Calculated properties

clean tungsten (110) surface, reaction HfCp(NMe2)3 → C11H22HfN3* + H* (by C-H scission; HfCp(NMe2)3 = (cyclopentadienyl)tris(dimethylamido)hafnium) at a full inhibitor layer of benzaldehyde (bound by benzaldehyde → C7H5O* + ½ H2; 2.0 per nm²), 1.48 nm² cell | r²SCAN+rVV10 (remark: an unconfirmed saddle) | TS bond length of the reacting C–H pair: 1.78 Å | TS bond length of the reacting H–W pair: 1.93 Å | TS bond length of the reacting C–W pair: 3.30 Å
clean ruthenium (0001) surface, reaction Ru(chd)(CO)3 → C9H7O3Ru* + H* (by C-H scission; Ru(chd)(CO)3 = tricarbonyl(1,3-cyclohexadiene)ruthenium) at a full inhibitor layer of (dimethylamino)trimethylsilane (bound by SiMe3(NMe2) → SiC5H14N* + ½ H2; 1.9 per nm²), 1.57 nm² cell | r²SCAN+rVV10 (remark: the inhibitors move aside, over an unknown barrier) | TS bond length of the reacting C–H pair: 1.24 Å | TS bond length of the reacting H–Ru pair: 1.74 Å | TS bond length of the reacting C–Ru pair: 2.25 Å